crystal & symmetry & method & E$_{form}$ [eV/atom] \\
\hline
InP3O9 & Cc & DFT-HSE06 & -2.18 \\
AcRh$_{2}$Sn$_{2}$ & P4/nmm & DFT-r2SCAN & -0.80 \\
rubidium niobate & P4mm & DFT-r2SCAN & -2.72 \\
IrMnY & Imma & DFT-r2SCAN & -0.67 \\
Ba$_{5}$N$_{7}$W$_{2}$ & P$\bar{1}$ & DFT-r2SCAN & -1.11 \\
Al$_{3}$BN$_{4}$ & Cm & DFT-r2SCAN & -1.31 \\
quadruple perovskite Cr$_{4}$Cu$_{3}$LaO$_{12}$ & - & r2SCAN+U & -2.02 \\
Ta$_{8}$W & I4/mmm & r2SCAN+rVV10 & -0.02 \\